Computed values

MgZrB2O6 (R-3) by r2SCAN -> high-frequency dielectric constant ε_∞ 3.39, ionic dielectric constant 9.01, n 1.84, Δn 0.123, reflectance R (hν < E_g) 0.088, α_el 10.5 Å³ per formula unit
indium aluminum nitride (In3AlN4) (Cm) by r2SCAN + SOC (remark: The undoped crystal's own electrons and holes change the coefficient by 10 μV/K or more up to 10¹⁹ per cm³ at 900 K, and the second set's often at heavier doping and lower temperature too. Those values, of which some even have their sign reversed, hang on the gap, and on giving electrons and holes the same relaxation time. r2SCAN usually makes a gap too narrow. HSE06 gives these bands a gap of 1.42 eV) -> intrinsic thermopower at 600 K -511 μV K⁻¹, intrinsic thermopower at 900 K -340 μV K⁻¹
La2FeSbO7 (Imma) by r2SCAN+U -> highest phonon frequency ω_max 721 cm^-1, mean phonon frequency 325 cm^-1, Debye temp. (from avg. phonon frequency) 623 K, largest frequency gap in the phonon band structure 0 cm^-1, ZPVE 60.4 meV per atom, c_v at 298 K 0.385 J/(g K)
Tl5Se2Br (I4/mcm) by r2SCAN+rVV10 -> highest phonon frequency ω_max 139 cm^-1, highest zone-center longitudinal optical phonon frequency 134 cm^-1
ZnCuP2O7 (C2) by r2SCAN -> P–O nearest-neighbor distance 1.51 Å, Cu–O nearest-neighbor distance 1.96 Å, Zn–O nearest-neighbor distance 1.96 Å
strontium hafnium tin oxide (Sr4Hf3SnO12) (P-1), T = 300 K by r2SCAN -> lattice thermal conductivity along the a axis 4.2 W/mK, lattice thermal conductivity along the b axis 4.3 W/mK, lattice thermal conductivity along the c axis 4.2 W/mK
dysprosium palladium germanide (DyPd2Ge2) (I4/mmm) by r2SCAN -> resistivity at 300 K with current parallel to a 32 μΩ cm, c-axis resistivity at 300 K 12 μΩ cm
barium yttrium iron oxide (Ba2YFeO6) (Fm-3m), T = 300 K by r2SCAN+U -> frequency ω at which the normalized cumulative κ_L reaches 50% 75 cm^-1, frequency ω at which the normalized cumulative κ_L reaches 90% 213 cm^-1
tantalum iridium silicide (TaIrSi) (Pnma) by r2SCAN + SOC (remark: The undoped crystal's own electrons and holes change the coefficient by 10 μV/K or more up to 10²¹ per cm³ at 300 K, up to 10²¹ at 600 K and up to 10²¹ at 900 K, and the second set's often at heavier doping and lower temperature too. Those values, of which some even have their sign reversed, hang on the overlap, and on giving electrons and holes the same relaxation time. HSE06 gives these bands no gap) -> intrinsic thermopower at 300 K 0 μV K⁻¹, intrinsic thermopower at 600 K -2 μV K⁻¹, intrinsic thermopower at 900 K -5 μV K⁻¹
NdKGeS4 (P21) by r2SCAN+rVV10 -> average volume per atom 25.7 Å³/atom
wurtzite aluminum phosphide by r2SCAN -> percent change in lattice parameter a per 1% change in volume 0.34, percent expansion of the c axis for 1% volume expansion 0.33
yttrium bismuth sulfide (Y3BiS6) (R-3) by r2SCAN+rVV10 -> rms thermal displacement of Y atoms parallel to c at 298 K 0.097 Å, rms displacement of Y perpendicular to c at 298 K 0.097 Å, rms thermal displacement of Bi atoms parallel to c at 298 K 0.104 Å, rms displacement of Bi perpendicular to c at 298 K 0.100 Å, rms thermal displacement of S atoms parallel to c at 298 K 0.116 Å, rms displacement of S perpendicular to c at 298 K 0.101 Å
magnesium indium selenide (Mg2In2Se5) (P-3m1), T = 300 K by r2SCAN+rVV10 -> phonon thermal conductivity in the a direction inside one 100 nm grain 3.5 W/mK, κ_L along b in a single 100 nm grain 3.5 W/mK, intragranular κ_lat along the c axis (grain size 100 nm) 0.56 W/mK
Nb12WO33 (C2) by r2SCAN -> Nb phonon band center 252 cm^-1, W phonon band center 200 cm^-1, O phonon band center 420 cm^-1
barium strontium arsenide (BaSrAs2) (P-62m) by r2SCAN+rVV10 -> avg. on-site spring constant k of Ba 73 N/m, avg. on-site spring constant k of Sr 72 N/m, avg. on-site spring constant k of As 85 N/m
barium lanthanum platinum oxide (BaLa2PtO5) (P4/mbm), n-type conduction by r2SCAN + SOC -> (PF/τ)_max (300 K) 7.0 ×10¹⁰ W/(m K² s), (PF/τ)_max (600 K) 17 ×10¹⁰ W/(m K² s), (PF/τ)_max (900 K) 26 ×10¹⁰ W/(m K² s)